crystal & space group & system & functional & energy difference ΔE with respect to the unstrained lattice [meV atom⁻¹] & stress along the uniaxial loading direction (positive for tension) [GPa] \\
\hline
trigonal As$_2$Ga$_3$InSb$_2$ & P3m1 & +1.2% uniaxial strain along [1-100] & GGA-PBEsol & 0.901 & 0.955 \\